First-principles data

When a Co_{Ni} center in IrNi3Si4 (R3, rhombohedral) (1 in every 12 substituted) is calculated with r2SCAN+rVV10 (remark: doubtful: it includes the strain energy of another functional's geometry), the substitution energy is -0.3 eV.

When a half-Heusler MgPdSb(110) slab (11.1 Å slab) is calculated with HSE06, the density of states within about 0.2 eV of the Fermi level is 0.301 states/eV per atom.

When a Nb_{Ti} center in TiGaAl (I4_1/amd, tetragonal) (1 in every 8 substituted) is calculated with r2SCAN, the density of states within about 0.4 eV of the Fermi level is 0.429 states/eV per atom.

We ran PBEsol on a Ga(110) slab (Cmcm, orthorhombic) (13.1 Å slab) and found that its density of states within about 0.4 eV of the Fermi level is 0.363 states/eV per atom.

We ran rev-vdW-DF2 on Zr4O4TeS3 (I4mm, tetragonal) (remark: doubtful: the cell and its end members may not have kept one structure) and found that its energy of mixing from ZrOTe and ZrOS in the P4/nmm structure is 77.68 meV/atom.

When a neutral Ag_{In} center (10-fold site) in SrAg4In8 (C2/m, monoclinic) (26 atoms/cell) is calculated with r2SCAN+SOC, the density of states within about 0.4 eV of the Fermi level is 0.303 states/eV per atom.

We ran HSE12 on a RbCaCl3(101) slab (P4/mbm, tetragonal) (4.4 Å slab) and found that its electron affinity is 1.3 eV.

When ordered K0.5Na0.5Li2AgI4 (Cm, monoclinic) is calculated with LDA, the calculated band gap is 2.8 eV.

When Ti2ZnGa (P4/mmm, tetragonal) is calculated with HSE06, the density of states within about 0.4 eV of the Fermi level is 0.602 states/eV per atom.

We ran HSE06 on a sheet of Ag2TeI6 and found that its electron affinity is 4.1 eV.

When a neutral Sc_{Cu} center in Sc2PdCu (P4/mmm, tetragonal) (vs. pure elements, 32 atoms/cell) is calculated with r2SCAN, the formation energy is 1.6 eV.

When a neutral Mg vacancy in Mg2La3In4 (C2/m) (36-atom cell, from the pure elements) is calculated with HSE06 (remark: doubtful: it includes the strain energy of another functional's geometry), the formation energy is 1.3 eV.

When an ordered ZnS0.25Te0.75(100) slab (I-42m, tetragonal) (11.8 Å slab) is calculated with PET-MAD-S 1.6 (machine-learned potential), the surface energy is 0.7 J/m2.

When SrNi2Al9 (P6/mmm, hexagonal) is calculated with LDA, the density of states within about 0.4 eV of the Fermi level is 0.349 states/eV per atom.

We ran SevenNet-0 (machine-learned potential) on a Se_{Cl} center (site 1 of 2) in Cs2NbOCl5 (I4mm, tetragonal) (1 in every 20 substituted) and found that its substitution energy is 2.2 eV.

When MgScTi4Co6 (I4/mmm, tetragonal) is calculated with OFR2, the density of states within about 0.4 eV of the Fermi level is 0.479 states/eV per atom, the spin polarisation near the Fermi level is 59.47 % and the largest spin moment on one atom is 0.972 μB.

When a Zn_{In} center (next to 4 In, 4 Mg and 4 Y) in Mg2YIn3 (C2/m, monoclinic) (1 in every 18 substituted) is calculated with HSE06, the density of states within about 0.4 eV of the Fermi level is 0.340 states/eV per atom.

When undoped Zn2SiO4 (willemite, R-3) is measured, the band gap is 5.4 eV. When N substituting for O (4-fold site) in Zn2SiO4 (P-3m1) (6.25% N) is calculated with HSE06, the calculated widest gap near the Fermi level is 3.211 eV, the calculated gap between filled and empty levels is 0.000 eV, the net spin moment of the cell is 1 μB and the largest spin moment on one atom is 0.471 μB.

When a SrAgZn2In(010) slab (Imm2, orthorhombic) (8.7 Å slab) is calculated with HSE06, the density of states within about 0.2 eV of the Fermi level is 0.360 states/eV per atom.

We ran HSE06 on the (101) surface of V2MoRu3 (P4/mmm) (11.1 Å film) and found that its calculated band gap is 0.0 eV.

We ran HSE06 on BaPt (P6_3/mmc, hexagonal) (remark: doubtful: it includes the strain energy of another functional's geometry) and found that its formation energy is -0.9 eV/atom.

We ran r2SCAN+SOC on a La6In2Al(10-10) slab (P-62m, hexagonal) (7.3 Å slab) and found that its work function is 3.0 eV.

We ran r2SCAN on a RuNbO4(100) slab (P-42_1m, tetragonal) (9.6 Å slab) and found that its surface energy is 1.5 J/m2.

We ran rev-vdW-DF2 on a sheet of HfPtSe3Te (C2/m) (2 layers) and found that its density of states within about 0.2 eV of the Fermi level is 0.277 states/eV per atom.